{"compound": "C7H15NO5", "space_group": "#4", "method": "r2SCAN+rVV10", "formation energy relative to the convex hull [meV/atom]": 114, "cohesive energy (E_coh) [eV atom⁻¹]": 4.39, "ρ_calc [g/cm^3]": 1.59}
{"compound": "AuPt4Sn3Sr2", "space_group": "#115", "method": "r²SCAN", "5p orbital population per Sn atom (occupied states)": 2.9, "normalized first moment of the occupied Sn 5p projected density of states about EF [eV]": -3.40}
{"compound": "FeMn3", "space_group": "#47", "method": "r²SCAN", "formation energy from the elements [eV atom⁻¹]": 0.04}
{"compound": "CaCu4In8", "space_group": "I4/mmm", "method": "r²SCAN", "formation energy from the elements [eV atom⁻¹]": -0.09}
{"compound": "BrH2N3Sr6", "space_group": "#164", "method": "r²SCAN", "effective mass of electrons [mₑ]": 0.96}
{"compound": "Ba4LiO12Sb3", "space_group": "#229", "system": "antimony-121 Mössbauer spectra", "method": "r²SCAN", "δ(Sb) relative to InSb [mm/s]": 7.10, "antimony nuclear quadrupole coupling e²Qq [mm/s]": 13.31, "EFG Vzz (Sb) [×10²¹ V/m²]": -30.4, "ηQ(Sb)": 0.00}
{"compound": "PRb3S4", "space_group": "#62", "method": "r2SCAN+rVV10", "volume per atom [Å³/atom]": 29.1}
{"compound": "B2GaNiO6", "space_group": "#2", "method": "r2SCAN+U", "separation of the two highest valence bands in the VBM spin channel [eV]": 0.14}